First-principles data

1. gas-phase reaction AlH2(Me-amd) → AlH + HMe-amd, HMe-amd: N,N'-dimethylacetamidine, Me-amd: N,N'-dimethylacetamidinate: RPBE//PBE0-D3(BJ) (remark: not checked against measurements) 298 K enthalpy of reaction 274.6 kJ/mol
2. c-Si, vanadium at an interstitial site, charge +1, spin 2, about D2d symmetry, nucleus: V with 10 Si at 2.47 to 2.75 Å, part of the defect and with the most spin: DD-PBE0 on HSE06 geometries (remark: the ground state is unsure) ∫(ρ↑ − ρ↓) dV over the atom's Voronoi cell 2.484 electrons
3. Ta4N5 (No. 87), solute Al atoms, element-rich limits at μi = μi(pure element) or where a vacancy formation energy reaches zero, other compounds neglected: RPBE on r²SCAN geometries (remark: not checked against measurements) equilibrium interstitial diffusion activation energy Q in the Ta-rich limit, measured from its lowest-energy site 4.83 eV, equilibrium interstitial diffusion activation energy Q in the N-rich limit, measured from its lowest-energy site 6.59 eV
4. amorphous InGaZnO4 surface with OH at an areal density of 6.9 nm⁻², surface O atom (bonded to H and Ga, and to Hf of the adsorbate; 0.7 Å below the adsorbate-free surface's top heavy atom) beside intact adsorbed HfCp(NMe2)3, surface coverage 0.86 nm⁻²: PBEsol ΔSCF on r²SCAN+rVV10 geometries (remark: its lab check passed, but had no case like this; one small patch, and a learned potential made the glass; the surface is metastable, as it has a lower form) BE(O 1s) relative to E_vac of the surface prior to adsorption (single-line experimental calibration) 536.48 eV, O 1s relative binding energy (substrate line set to zero) 1.83 eV
5. Ru(C6H6)(chd) adsorbed on Ru(10-15) precovered with 11.8 H per nm², 1.69 nm² cell, chd: 1,3-cyclohexadiene: optB88-vdW//rev-vdW-DF2 (remark: the same calculation in rev-vdW-DF2 missed its lab check on clean surfaces) E_ads (negative if bound) -2.35 eV
6. F⁻-induced Si–H bond scission in the SiGe model cluster Si(GeH3)2(SiH3)–H in water, associative pathway, 3 additional explicit waters, etchant concentration 1 mol/L: r²SCAN-D4/SMD//B3LYP-D4 (remark: this method missed its lab check; the change with temperature is unreliable) log₁₀(k_TST/s⁻¹) per bond (80 °C, [etchant] = 1 M) -5.5
7. a-SiO2 with 4.1 surface OH sites per nm², band of the bend of OH bonded to Si (the highest in wavenumber of 3 such; one mode per cell) at the reacting site before the step O-H* + SiH3(NiPr2) → O-SiH3* + HNiPr2, 1.5 nm² per periodic cell: r²SCAN+rVV10 (remark: such values missed their lab check in r2SCAN+rVV10; one small patch, and a learned potential made the glass) band position (harmonic approximation) 1067 cm^-1, harmonic wavenumber ν̃ of the deuterated analogue (D instead of H) 819 cm^-1
8. brookite TiO2 with 3 Ti replaced by Zr in a cell of 8 formula units, single quasirandom atomic arrangement, relaxed to σij = 0: r²SCAN+rVV10 (remark: this method missed its lab check; the brookite cell is partly reconstructed; these methods wrongly put other TiO2 phases below rutile; the brookite cell's phonons weren't tested) relative phase energy E − E(rutile) -37.9 meV per formula unit
9. wurtzite AlN (No. 186), vacancy-silicon pair (VN–SiAl), most stable geometry for each charge state: DD-r²SCAN (remark: its two charges lie on unlike sites or axes; not checked against measurements) donor level (0/+1) above Ev 4.41 eV, rate of change with pressure of ET − EV for the (+1/0) level 2 meV/GPa, d(EC − ET)/dp, +1/0 level 42 meV/GPa
10. oxygen interstitial (O_i) in amorphous In-Zn oxide with In:Zn = 2:1, at a site where it rests at charge 0 as a peroxide ion, with O bonded to Zn at 2.02 Å, In at 2.31 Å, and O bonded to In at 2.12 Å, Zn at 2.15 Å, Zn at 2.16 Å, Fermi level at the conduction band minimum, against ½O2: HISS (remark: a learned potential made the glass; not checked against measurements, and a related check on crystals missed; one site in one model) E_form, charge state 0 0.75 eV, E_form, charge state -2 -1.21 eV
11. face-centered cubic random alloy of composition Ag0.917Mg0.083: r²SCAN average Bader atomic charge of Ag -0.14 e, average Bader atomic charge of Mg 1.56 e
12. reaction Co(acac)3* → Co(acac)2* + acac* on Si-terminated CoSi2(111), acac: acetylacetonate: harmonic transition-state theory on rev-vdW-DF2 (remark: this method missed its lab check on barriers; DFT didn't follow the whole path) base-10 logarithm of the forward reaction rate constant in s⁻¹ at 200 °C 6.2, base-10 logarithm of the forward reaction rate constant in s⁻¹ at 300 °C 7.6, base-10 logarithm of the forward reaction rate constant in s⁻¹ at 400 °C 8.6, log10 of the reverse rate coefficient in s⁻¹ per surface site at 300 °C, for unit coverages of the reacting species -4.3, log10 of the probability of reaction per surface impingement from the gas at 300 °C -5.5
13. gaseous i-C3F7CN, name: heptafluoroisobutyronitrile: r²SCAN-D4//ωB97X-D3(BJ) (remark: not checked against measurements; DFT may falsely share the charge between the ion's pieces) adiabatic ionization energy (the cation is much stretched) 11.82 eV
14. aqueous equilibrium [Au(H2O)2]⁺ + S2O3²⁻ ⇌ [Au(S2O3)(H2O)]⁻ + H2O, ligand, in any protonation state: thiosulfate: ωB97M-V/C-PCM//B3LYP-D4 with no outer waters (remark: the same calculation in ωB97M-V/SMD missed its lab check) lg K for complex formation at 25 °C 26.9
15. the reaction CO* → C* + O* on Al/Co-terminated CoAl(110): rev-vdW-DF2 (remark: not checked against measurements) reaction energy with each species adsorbed separately 0.43 eV
16. amorphous MoO3 slab with a surface OH density of 4.1 per nm², modeling the native oxide on molybdenum, reaction [C4H9S]* + MoCl5 → Cl* + [C4H9S]MoCl4 at a full inhibitor layer of butanethiol (bound by BuSH + OH* → C4H9S* + H2O; 4.1 per nm²), less one molecule per cell,, in-plane cell area 1.46 nm²: HSE06-D3(BJ)//r²SCAN+rVV10 (remark: not checked against measurements; one patch of a glass that a learned potential made) TS energy relative to separated reactants -0.34 eV, Ea from the adsorbed state 0.78 eV
17. zinc blende Ga0.75Sc0.25N doped with 12.5% La on the cation sites, zero pressure, one Ga30Sc12La6N48 SQS: GGA-PBEsol (remark: not checked against measurements) relative energy with respect to the wurtzite phase 52.3 meV per formula unit
18. non-crystalline In-Ga oxide of metal composition In:Ga = 1:5, O atom (bonded to 1 In and 2 Ga; 3.92 Å from the defect) at interstitial H (charge -1; as H on metal; nearest metals Ga at 1.6 Å, In at 2.5 Å, Ga at 3.0 Å, Ga at 3.2 Å and Ga at 3.5 Å): LAK on r²SCAN geometries (remark: such values missed their lab check; a learned potential made the glass; usually not the lowest form at this charge) ¹⁷O C_Q 5.92 MHz
19. H2S on the bare (0001) facet of hexagonal La2O3, undissociated, 0.83 molecules/nm²: r²SCAN+rVV10 (remark: at best metastable, as a reacted form is lower in r2SCAN+rVV10) q_ads (Bader, net) -0.04 e, vacuum level shift ΔE_vac due to adsorption 0.31 eV
20. Al2O3 on As-terminated In0.5Ga0.5As(001), mean line of the regular In atoms inside the In0.5Ga0.5As in a stack: PBEsol on HSE06 geometries (remark: one small model of the interface; the alloy is an ordered stand-in) atom-to-atom standard deviation σ of the In 3d chemical shift (initial state) 0.03 eV
21. a-SiOCN (11 at.% H, Si40O40N18C10H14 supercell), one N2 molecule, migration bottleneck of one amorphous cell, 7 Si, 2 N and 5 O in the ring, nearest atom of the unperturbed glass 1.76 Å from the centre, shortest contact N···O = 2.38 Å: rev-vdW-DF2 on r²SCAN+rVV10 geometries (remark: not checked against measurements; the glass is a bond-switching model; for the intact gas, which may also react with the glass) bottleneck energy of the easiest permeation path through the glass, relative to the permeant in vacuum 2.22 eV, ETS − E_min for diffusion (TS: highest point of the easiest path through the glass, min: lowest-energy site) 2.54 eV
22. In-Ga-Zn oxide (amorphous, 1:1:4 metal atomic ratio), O atom (neighbours Ga at 1.90 Å (which has 4 O), Zn at 2.02 Å (5 O), Zn at 2.07 Å (4 O), Zn at 2.10 Å (5 O); 3.96 Å from the defect) at an O vacancy (charge 0; the missing O was bonded to 1 In, 1 Ga and 1 Zn; nearest metals Ga at 1.4 Å, Zn at 1.5 Å, In at 2.8 Å, Ga at 3.3 Å and Zn at 3.5 Å): r²SCAN ΔSCF (remark: not checked against measurements; a learned potential made the glass) O 1s BE shift vs. mean O BE of the defect-free film -0.22 eV
23. MoSi2 (No. 139), C11b crystal stretched along [001] under a constant background P = −2 GPa, stress and strain given as increments from the hydrostatic state, all other stress increments relaxed to zero: RPBE tensile stress (true) at 1% extension 4.21 GPa, tensile stress (true) at 2.5% extension 9.84 GPa, tensile stress (true) at 5% extension 17.4 GPa, tensile stress (true) at 7.5% extension 22.8 GPa
24. pair of neutral N and Ag atoms in vacuum, lowest state found, referenced to the free atoms: scalar-relativistic LDA (remark: not checked against measurements) potential energy of interaction with the atoms 1 Å apart 41.56 eV, potential energy of interaction with the atoms 1.1 Å apart 24.53 eV, potential energy of interaction with the atoms 1.2 Å apart 13.92 eV, potential energy of interaction with the atoms 1.3 Å apart 7.280 eV, potential energy of interaction with the atoms 1.4 Å apart 3.158 eV, potential energy of interaction with the atoms 1.5 Å apart 0.653 eV